Calculated properties

PBEsol on HSE06 geometries run on monoclinic hafnium dioxide (space group P2₁/c, No. 14), Ni interstitial (Niᵢ), charge -1, spin 1/2, about C1 symmetry, nucleus: Ni with 3 O at 1.94 to 2.14 Å and 5 Hf at 2.56 to 2.71 Å, part of the defect and with the most spin (remark: not checked against measurements; this charge is never the stable one) finished: quadrupole coupling eQVzz/h of ⁶¹Ni = 17.9 MHz